compound	space group	case	functional	remark	midgap formation energy [eV]
iridium(IV) sulfide	Pnma	iridium vacancy, growth environment most conducive to this defect, lattice site 4c (0.3, 0.25, 0.06)	r2SCAN with HSE06 band edges	further charges may be stable	1.30
Cu1 P2 Se1	Pbca	antimony atom occupying a selenium lattice site, in the growth regime where the defect forms most readily	r2SCAN+rVV10 with HSE06 band edges	further charges may be stable	1.39
CdPtGeO5	C2/c	Cd on Pt's site, in equilibrium with the phases into which the crystal would decompose	r2SCAN with HSE06 band edges	further charges may be stable	0.94
alpha-quartz-type boron arsenate	-	interstitial arsenic, in the growth regime where the defect forms most readily	r2SCAN with HSE06 band edges	further charges may be stable	5.38
In2 Mo1 O6	P4<sub>2</sub>/mnm	molybdenum-on-indium antisite, in the growth regime where the defect forms most readily	r2SCAN with HSE06 band edges	further charges may be stable; Its formation energy is below zero at every Fermi level, so either the crystal takes up this defect in bulk, or a competing phase that would limit it isn't listed	-4.25
Ba1 Nb1 O6 Sb1	P-31c	barium vacancy, in the growth regime where the defect forms most readily	r2SCAN with HSE06 band edges	further charges may be stable	3.14
TlCuThSe3	Cmcm	interstitial H, in the growth that favours it most	r2SCAN+rVV10 with HSE06 band edges	-	1.59
Bi1 Cu1 O8 W2	P-1	oxygen vacancy, Wyckoff 2i, x = 0.5, y = 0.73, z = 0.92, growth conditions giving the defect its lowest formation energy	r2SCAN with HSE06 band edges	-	3.14